Simulation summary

SnO$_2$(100) with a TiAl$_3$(101) overlayer, fit 2
functional: r2SCAN+rVV10
shortest distance across: 1.76 Å
interface dipole: -1.60 eV

HfSiO$_4$(110) with a Pt(100) overlayer
functional: r2SCAN+rVV10
shortest distance across: 2.09 Å
interface dipole: 0.697 eV

Sc$_4$C$_3$(110) with a t-ZrO$_2$(100) overlayer, fit 2
functional: r2SCAN+rVV10
shortest distance across: 1.99 Å

CaHCl(001) with a FeCo(110) overlayer
functional: r2SCAN+rVV10
shortest distance across: 2.68 Å
interface dipole: 1.18 eV

cubic GeTe(111) with a Mg(0001) overlayer
functional: r2SCAN+rVV10
shortest distance across: 2.63 Å
interface dipole: -0.570 eV

Pbam Ti9Se2(010) on Fm-3m SrSe(100)
functional: r2SCAN+rVV10
shortest distance across: 2.74 Å
interface dipole: 1.48 eV

KHgF$_3$(100) with a NiSi(001) overlayer
functional: r2SCAN+rVV10
shortest distance across: 1.64 Å
interface dipole: -0.358 eV

Fm-3m Ag(110) on I-42d ZnGeAs2(110)
functional: r2SCAN+rVV10
shortest distance across: 2.58 Å
interface dipole: -0.598 eV

BaO(100) with an Ag(100) overlayer, fit 2
functional: r2SCAN+rVV10
shortest distance across: 2.68 Å
interface dipole: 2.30 eV

Fm-3m Cu(100) on Pa-3 SrN2O6(100)
functional: r2SCAN+rVV10
shortest distance across: 2.07 Å
interface dipole: -0.0446 eV

ScAlN$_2$(010) [wurtzite (10-10)] with a HfSiS(001) overlayer
functional: r2SCAN+rVV10
shortest distance across: 2.78 Å
interface dipole: 1.06 eV

Pnnm InS(010) on Fd-3m Si(111), fit 2
functional: r2SCAN+rVV10
shortest distance across: 2.16 Å

Fm-3m Al(100) on Fm-3m NaF(100)
functional: r2SCAN+rVV10
shortest distance across: 1.89 Å
interface dipole: 2.19 eV

Pm-3m YMg(100) on I-42d ZnSnAs2(100)
functional: r2SCAN+rVV10
shortest distance across: 2.58 Å
interface dipole: -1.22 eV

NaYS$_2$(10$\bar{1}$4) with an Ag(110) overlayer, fit 4
functional: r2SCAN+rVV10
shortest distance across: 2.52 Å
interface dipole: 1.06 eV

TiO$_2$(100) [P4$_2$/mnm] with a NbIr(101) overlayer
functional: r2SCAN+rVV10
shortest distance across: 1.93 Å
interface dipole: -1.33 eV

Fm-3m LaSe(100) on P-4m2 CdZnTe2(100) [zincblende (110)]
functional: r2SCAN+rVV10
shortest distance across: 3.06 Å
interface dipole: -1.79 eV

Ho$_2$O$_3$(110) with a CoSi$_2$(110) overlayer
functional: r2SCAN+rVV10
shortest distance across: 1.71 Å
interface dipole: 2.61 eV

Fm-3m Cu(100) on Pnma Sr2Ge(100), fit 3
functional: r2SCAN+rVV10
shortest distance across: 2.45 Å
interface dipole: 2.73 eV

SrTiO$_3$(100) with a Fe$_4$N(100) overlayer
functional: r2SCAN+rVV10
shortest distance across: 1.87 Å
interface dipole: -0.240 eV

Fm-3m ErAs(100) on Pnma Sb2Se3(100)
functional: r2SCAN+rVV10
shortest distance across: 2.85 Å
interface dipole: -0.228 eV

Sr$_2$Si(001) with a NbAs(103) overlayer
functional: r2SCAN+rVV10
shortest distance across: 2.42 Å
interface dipole: 2.57 eV

triclinic HfZrO$_4$(001) [baddeleyite (001)] with a Ta$_5$B$_6$(010) overlayer
functional: r2SCAN+rVV10
shortest distance across: 1.49 Å

GeAsSe(001) with a HfN(100) overlayer
functional: r2SCAN+rVV10
shortest distance across: 2.70 Å
interface dipole: -2.44 eV